First-principles data

Within PET-MAD-S 1.6 (machine-learned potential), an iodine atom occupying a tellurium lattice site in orthorhombic La5Co2Te in Fmmm (1 in 4) is found to have a substitution energy of 0.94 eV.